Calculated properties

thermal ALD, film: TiN, starting surface: TiN(100), mixed N/Ti termination, pulse sequence: TiF4, (CH3)3CNH2, doses: 10 Pa for 2 s then 100 Pa for 10 s, with 5 s purges by a mean-field microkinetic model on optB88-vdW//rev-vdW-DF2 (worse than guessing on published processes) (remark: this model missed its lab check; the model lacks some of a nitride's states, so a lack of growth may be false; no growth of TiN; that may be false, as this functional puts deposition too far uphill) => net N GPC at 100 °C 0.00 atoms/nm², net Ti GPC at 100 °C 0.00 atoms/nm², net N GPC at 200 °C 0.00 atoms/nm², net Ti GPC at 200 °C 0.00 atoms/nm², net N GPC at 300 °C 0.00 atoms/nm², net Ti GPC at 300 °C 0.00 atoms/nm²